Calculated properties

Cs2AgRhCl6 in Fm-3m was studied in DFT (r2SCAN), where its cell volume per atom equals 26.4 A^3/atom.